First-principles data

[PW91] Ge3C in P-4m2, uniaxial [100] strain of -2%: density of states within about 0.2 eV of the Fermi level = 0.139 states/eV per atom
[vdW-DF-cx] KLaPt2Sb2 in Pmm2, (001) biaxial strain, ε = -1%: density of states within about 0.2 eV of the Fermi level = 0.558 states/eV per atom
[DFT-PBE] Nb3MoO6 in R3: density of states within about 0.2 eV of the Fermi level = 0.631 states/eV per atom
[DFT-PBEsol] Pt2Pd2GeSi3 in Pm: density of states within about 0.2 eV of the Fermi level = 0.246 states/eV per atom
[DFT-PBEsol] Ag2InSb in Pmma: density of states within about 0.2 eV of the Fermi level = 0.383 states/eV per atom
[DFT-PBE] TiAlN in P31m: density of states within about 0.2 eV of the Fermi level = 0.412 states/eV per atom
[WC] Ba2BiNbO6 in P4/mmm, under an applied pressure of 6 GPa: density of states within about 0.2 eV of the Fermi level = 0.130 states/eV per atom
[DFT-r2SCAN] TiAl3-type TaGa3, under an applied pressure of 3 GPa: density of states within about 0.2 eV of the Fermi level = 0.144 states/eV per atom
[LDA (VWN)] WReS4 in P-6m2, under an applied pressure of 4.5 GPa: density of states within about 0.2 eV of the Fermi level = 0.516 states/eV per atom, largest spin moment on one atom = 0.000 μB
[DFT (LDA)] SbFeO3 in R3m, +1.5% uniaxial strain along [1-100]: density of states within about 0.2 eV of the Fermi level = 0.678 states/eV per atom, spin polarisation near the Fermi level = -69.74 %, largest spin moment on one atom = 2.164 μB, energy relative to the unstrained cell = 1.052 meV/atom, uniaxial stress, positive in tension = 2.246 GPa
[rev-vdW-DF2] AsTe in Fm-3m: density of states within about 0.2 eV of the Fermi level = 0.570 states/eV per atom, mean Fermi velocity = 14.43 10⁵ m/s
[revPBE] AuAgGa6 in R-3m: density of states within about 0.2 eV of the Fermi level = 0.353 states/eV per atom